GW (G0W0 from PBEsol) run on Zn2CdMgO4 (Amm2) finished: calculated bandgap = 1.6 eV
r2SCAN+D3(BJ) run on ReMoS2Se2 (P-6m2), +1.5% biaxial strain in the (0001) plane finished: calculated bandgap = 0.0 eV